{"formula": "ordered Cd0.6Zn0.4Se", "sg": "I-4m2", "xc": "Stillinger-Weber (force field)", "elastic constant C44 [GPa]": 31.44, "Poisson's ratio (Hill average)": 0.282, "longitudinal speed of sound in a polycrystal [km/s]": 4.181, "transverse speed of sound in a polycrystal [km/s]": 2.304, "elastic Debye temperature [K]": 259.4}
{"formula": "Fe3Co4Ga", "sg": "P4/mmm", "xc": "PET-OMat-S (machine-learned potential)", "elastic constant C44 [GPa]": 128.4, "Poisson's ratio (Hill average)": 0.300, "longitudinal speed of sound in a polycrystal [km/s]": 5.916, "transverse speed of sound in a polycrystal [km/s]": 3.160, "elastic Debye temperature [K]": 463.5}